According to revTPSS, trigonal BaIrPbO6 (P312, No. 149) has an average DOS within approximately ±0.2 eV of the Fermi level of 0.390 states/eV per atom, a degree of spin polarisation around E_F of 53.81 % and a largest local magnetic moment (spin contribution) of 1.333 μ_B.
At the DFT (PBEsol) level, tetragonal Ti2SiGeO8 (I-4m2, No. 119) shows a second-order elastic constant C13 of 170.6 GPa, a second-order elastic constant C33 of 407.7 GPa, a second-order elastic constant C44 of 95.14 GPa, a Poisson's ratio from the Hill-averaged bulk and shear moduli of 0.323, an isotropic aggregate V_P of 8.852 km/s and a speed of sound (shear waves, polycrystal) of 4.526 km/s.